Computed values

[HSE06] cubic Dy₂O₃, point defect Ptᵢ, using elemental reference phases for the atomic chemical potentials (remark: a lower state may be missing; a hybrid suits this metal reservoir poorly; the guest's 4f shell is frozen; not checked against measurements): formation energy for E_F in the middle of the band gap = 4.14 eV, lowest-formation-energy charge state at midgap = 0.00 e, energy of formation for net charge +4 with the electron chemical potential at the VBM = -3.65 eV, energy of formation for net charge +3 with the electron chemical potential at the VBM = -2.23 eV, energy of formation for net charge +2 with the electron chemical potential at the VBM = -0.79 eV, energy of formation for net charge 0 with the electron chemical potential at the VBM = 4.14 eV
[r2SCAN-D4/SMD//B3LYP-D4] the aqueous cleavage of the Ge-O bond of Ge(GeH3)2(OH)-OGeH3 (a cluster model of germanium's native oxide) by HCl, 3 further explicit waters, etchant at 1 mol/L, its parts already together, associative path (remark: this method missed its lab check): free energy of the pre-reaction complex with respect to the isolated reactants at 25 °C = 6.2 kJ/mol, Gibbs free energy of the first transition state (Ge-Cl bond formation and H transfer) relative to the separated reactants at 25 °C = 20.6 kJ/mol, free energy ΔG of the reaction intermediate referenced to infinitely separated reactants (adduct, 25 °C) = 15.6 kJ/mol, Gibbs free energy of the product complex relative to the separated reactants at 25 °C = 1.4 kJ/mol